HSE06 on r2SCAN geometries run on a-InGaZnO4, O atom (bonded to 2 In and 1 Ga at 1.84 to 2.12 Å), defect-free, quenched sample 2 (remark: such values missed their lab check; a learned potential made the glass) finished: quadrupole coupling C_Q of ¹⁷O = 5.47 MHz